| compound | space group | functional | energy of the relaxed 5d state of Ce³⁺ [eV] |
|---|---|---|---|
| Ca2(PF6)2ClF | #2 | DFT-PBEsol | 4.29 |
| CaP2SO9 | #4 | DFT-PBEsol | 4.06 |